{"compound": "C at the Σ3(112)[1-10] symmetric tilt GB in fcc Rh", "system": "interstitial, 5.65 solute atoms/nm²", "method": "DFT-r2SCAN", "remark": "the solute changed the boundary's structure", "minimum C-Rh distance [Å]": 2.00, "Bader charge of the C solute [e]": -0.55, "increase in normal expansion over the pure, solute-free grain boundary [Å]": 0.22}